crystal	space group	system	functional	remark	result
Sn2Ge7Si3	P3m1, No. 156	-	GGA-PBEsol	-	bulk elastic modulus 65 GPa
GaAlS3	Cmc21, No. 36	-	r2SCAN+D3(BJ)	-	theoretical band gap Eg 2.94 eV
alpha-VIr	Cmmm	-0.5% uniaxial strain along [100]	GGA-PBEsol	doubtful: the average over energy may be far from the value at the Fermi level itself, and can even change the other way	density of states within about 0.2 eV of the Fermi energy 0.665 states/eV per atom
Rh7Co	Fm-3m, No. 225	-	r²SCAN	not the ground state	a-axis length 7.560 Å; density 11.98 g/cm^3; mean nearest-neighbour distance 2.673 Å